Simulation summary

Crystal	Space group	System	Theory	Remark	Result
α-cristobalite SiO2(101) with 4.9 single silanols per nm²	-	band of the S-H stretch of SH bonded to Mo (one mode per cell) at the reacting site after the step O-MoCl4* + H2S → O-MoCl3(SH)* + HCl (earlier: MoCl5 binds at O-H and loses Cl as HCl), 1.6 nm² cell	r2SCAN+rVV10	the product may have lower forms	mean length of the stretching bonds 1.348 Å; Cartesian force constant between the bond's two atoms (along the bond) 24.2 eV/Å²
gas-phase dissociative electron attachment e⁻ + ScEt2(NH2) → ScEt(NH2)⁻ + C2H5	-	-	r2SCAN-D4//ωB97X-D3(BJ)	not checked against measurements	thermochemical threshold energy at 0 K 2.17 eV
O vacancy with added NH near the interface of amorphous Al2O3 on bixbyite In2O3(001)	-	at a depth of 0.0 Å from interface 1 in bixbyite In2O3	hybrid DFT (HSE06)	one site in one model; a metastable level; the glass itself may hold the carrier; involves a charge at which the stack's own anions bond to each other; this method missed its lab check	transition level above valence band of bixbyite In2O3 (+2/+1) 0.89 eV
amorphous In-Ga-Zn oxide (In:Ga:Zn = 1:1:2)	-	O atom (bonded to 1 In, 1 Ga and 1 Zn; 2.97 Å from the defect) at an O vacancy holding two H (charge 0; as two H on metals; the missing O was bonded to 1 In, 1 Ga and 2 Zn; nearest metals In at 2.1 Å, Zn at 2.1 Å, Zn at 2.1 Å, Ga at 2.5 Å and Zn at 3.4 Å)	HSE06 on r2SCAN geometries	such values missed their lab check; a learned potential made the glass	quadrupole coupling C_Q of ¹⁷O 6.23 MHz
MgSe2Zn	No. 115	Pd_Mg, alloy with an ordered atomic arrangement	r2SCAN+rVV10 with HSE06 band edges	less sure for a partly filled d or f shell; a charge may not be stable; the host's gap may be too narrow	transition level above valence band (-1/-2) 2.87 eV; transition level below conduction band (-1/-2) 0.08 eV
S-decorated O vacancy near the interface of amorphous HfO2 on amorphous InGaZnO4	-	5.7 Å into the a-HfO2 from interface 1	HISS	one site in one model; a lower structure may be missing; the passivant doesn't stay bonded at the defect; includes a wider rearrangement of the stack; an unsure charge correction; not checked against measurements	passivation reaction energy (negative if exothermic) exchanging atoms with orthorhombic S8 (Fermi level at mid-gap of amorphous InGaZnO4) -7.20 eV; passivation reaction energy (negative if exothermic) from H2S, releasing H2 (Fermi level at mid-gap of amorphous InGaZnO4) -6.71 eV
Os–Tl pair (neutral atoms, isolated)	-	lowest-energy electronic solution found, classical scattering integral over the repulsive part of the pair potential, energy as ECM	scalar-relativistic LDA	not checked against measurements	momentum-transfer cross section (at 100 eV) 5.85 Å²; momentum-transfer cross section (at 300 eV) 3.89 Å²; momentum-transfer cross section (at 1000 eV) 2.31 Å²; momentum-transfer cross section (at 3000 eV) 1.35 Å²
dissociation of adsorbed (CH3)3CNH2 into CH3C(CH2)(CH3)NH2* and H* on Ru(0001) bearing 1.3 2,4-dimethylpentadienyl per nm²	-	1.59 nm² cell, dmpd: 2,4-dimethylpentadienyl	optB88-vdW//rev-vdW-DF2	the same calculation in rev-vdW-DF2 missed its lab check on clean surfaces' barriers; any barrier to entering the layer is left out	energy of the transition state relative to the gas-phase reactant -0.53 eV
gas-phase dissociation SbCl3(OMe2) → SbCl2(OMe2) + Cl	-	-	PBE0-D3(BJ)//ωB97X-D3(BJ)	not checked against measurements	bond dissociation energy at 0 K 3.41 eV
thermal ALD, film: CoSi2, starting surface: CoSi2(110), mixed Co/Si termination, pulse sequence: Co2(CO)8, SiH3Cl	-	doses: 10 Pa for 2 s then 100 Pa for 10 s, with 5 s purges	a mean-field microkinetic model on RPBE//rev-vdW-DF2 (worse than guessing on published processes)	this model missed its lab check; growth from the precursor alone may be false; the model has no sink for the precursor's carbon, so any that stays limits growth; no sign that the precursor is stable; some by-products' volatility is assumed; saturation is unsure, as dense layers rebuild the surface; a dose's limit may be the assumed depth at some temperatures	highest temperature of the ALD window (scanned from 50 to 400 °C) 400 °C
vitreous Ta2O5	-	reaction Ta-O + HBr → Ta-Br + H-O of one molecule with one Ta-O bond, one bond selected for low ETS, r = 2.01 Å, CN(attacked Ta) = 5 O, CN(leaving O) = 3 Ta, θ(Ta–O–Ta) = 100° and 141° relative to the bond	PBE0-D3(BJ) on r2SCAN+rVV10 geometries	a learned potential made the glass	computed gap of the cell at Γ (before the molecule comes) 5.52 eV; computed gap of the cell at Γ (with the molecule beside it, before it reacts) 4.92 eV
Se-decorated O vacancy near the interface of amorphous Al2O3 on amorphous InGaZnO4	-	0.2 Å into the a-InGaZnO4 from interface 1	hybrid DFT (HSE06)	one site in one model; the passivant doesn't stay bonded at the defect; its depth differs with its charge; this method missed its lab check	isotropic Se-77 hyperfine coupling of the atom with the most spin (charge state +3) 1.9 MHz
amorphous ternary oxide containing indium and gallium in a mole ratio of 1 to 5	-	O atom (neighbours Ga at 1.81 Å (which has 4 O), Ga at 2.01 Å (6 O), In at 2.22 Å (3 O); 3.68 Å from the defect) at an O vacancy holding one H (charge -1; as H on metal; the missing O was bonded to 1 In and 2 Ga; nearest metals Ga at 1.6 Å, Ga at 2.0 Å, In at 2.2 Å, Ga at 3.3 Å and Ga at 3.3 Å)	DFT (r2SCAN)	such values missed their lab check; a learned potential made the glass; metals trap two of the electrons, and in HSE06 such forms are almost never as stable as charge +1; the sign means little, as η is near 1	quadrupole coupling C_Q of ¹⁷O -4.99 MHz; field-gradient asymmetry η 0.92
rutile (O2Ti)	-	Fe_Ti, charge -1, spin 5/2, about D2h symmetry, nucleus: Ti with 6 O at 1.90 to 2.05 Å, 3.51 Å from the atom with the most spin, mean of 4 alike	r2SCAN on HSE06 geometries	hardly checked against measurements for such a metal; in a test radical the isotropic part was over 25% off the all-electron value	isotropic ⁴⁷Ti hyperfine coupling a -0.54 MHz; axial ⁴⁷Ti hyperfine coupling b (A∥ = a + 2b) -0.15 MHz
hexafluoroacetylacetone (enol) adsorbed on a free monolayer of h-BN	-	molecularly adsorbed at 0.74 per nm²	HSE06-D3//r2SCAN+rVV10	not checked against measurements	adsorption energy (negative if bound) -0.47 eV
reaction Ir(C2H4)2(acac)* → Ir(CH3C(O)CC(CH3)O)(C2H4)2* + H* on Ir(111) precovered with 5.6 CO per nm²	-	1.61 nm² cell, acac: acetylacetonate	optB88-vdW//rev-vdW-DF2	the same calculation in rev-vdW-DF2 missed its lab check on clean surfaces' barriers; the barrier may be too high, as the path starts above the reactants' lowest state	activation barrier from the adsorbed reactant 1.19 eV; energy of the transition state relative to the gas-phase reactant -0.50 eV
rupture of the Si–H bond in SiH(OH)2-H on reaction with F⁻ in aqueous medium	-	with 3 extra explicit water molecules and 1 M etchant, via an associative route	PBE0-D3(BJ)/SMD//B3LYP-D4	this method missed its lab check; in ωB97M-V/SMD it lies below a neighboring minimum, so is no barrier from that side	Gibbs energy of the third transition state relative to the separated reactants (H transfer, 25 °C) 38.7 kJ/mol
wurtzite GaN	No. 186	Si_Ga–In_Ga pair, charge +1, atom: Si with 4 N at 1.76 to 1.79 Å, part of the defect	HSE06 ΔSCF on r2SCAN geometries	such values missed their lab check; the frozen core may make Si's shifts 10 to 20% too large	core-level Si 2p binding-energy shift (relative to Si on Ga's site at charge +1) -0.05 eV
amorphous InGaZnO_x (In/Ga/Zn molar ratio 10/1/1)	-	O atom (neighbours Ga at 1.83 Å (which has 4 O), In at 2.10 Å (5 O), In at 2.19 Å (6 O)), quenched sample no. 7, free of defects, convolved with a 1 eV broadening function, energies calibrated on the observed peak of ZnO	LAK with a full core hole on r2SCAN geometries	such values missed their lab check; a learned potential made the glass	onset of the O K-edge absorption (where the cross-section reaches 0.25 Mb) 531.76 eV; centroid of the O K-edge absorption (over 528 to 548 eV) 537.94 eV; peak energy of the O K-edge absorption (1st of 2 peaks) 534.7 eV; peak energy of the O K-edge absorption (2nd of 2 peaks) 537.6 eV
diamond cubic Si	No. 227	O_i–Al_Si pair, spin-polarized, total moment 1 μB at charge state 0 and 0 μB at charge state -1	HISS	one charge is never the lowest (negative U); such values missed their lab check	vertical emission energy if radiative (electron capture at charge 0) 0.72 eV; vertical photoionization energy (hole release from charge 0) 0.70 eV
Nb4N3	I4/mmm	Cl trapped at a vacancy of Nb, the lowest of the inequivalent Nb sites, Cl next to 5 Nb and 8 N, including the vacancy's formation, Cl taken from HCl with release of H2, removed Nb referred to the pure element	RPBE on rescaled r2SCAN geometries	not checked against measurements	solution energy (without zero-point energy) 2.72 eV; solution energy (with zero-point energy from r2SCAN) 2.73 eV
VN	P-6m2	Be on N's site	DFT (r2SCAN)	a structure wasn't relaxed in its final electronic state	Bader charge of Be 1.02 e; magnetic moment of Be 0 μB; relaxation volume 5.5 Å³; shortest Be-V distance 2.12 Å; shortest Be-N distance 2.63 Å
HfO4Zr	No. 7	H_i–Al_Hf pair, polar orthorhombic phase, Hf and Zr in alternate (001) planes, charge -1, spin 1/2, about C1 symmetry, nucleus: Al with 6 O at 1.88 to 2.04 Å, part of the defect, 3.96 Å from the atom with the most spin	DD-PBE0 on HSE06 geometries	this charge is never the stable one	quadrupole coupling eQVzz/h of ²⁷Al 3.21 MHz; net spin on the atom (in its Voronoi cell) 0.000 electrons
HF/H3PO4-mediated aqueous cleavage of the B-O bond, borosilicate glass cluster model B(OH)F-OSi(OH)3	-	microsolvated with 3 more H2O, 1 mol/L etchant, pre-formed etchant complex, another alternative beyond the first, associative	r2SCAN-D4/SMD//B3LYP-D4	this method missed its lab check	Gibbs energy barrier at 25 °C (largest rise from the reactants or any minimum reached first) 53.7 kJ/mol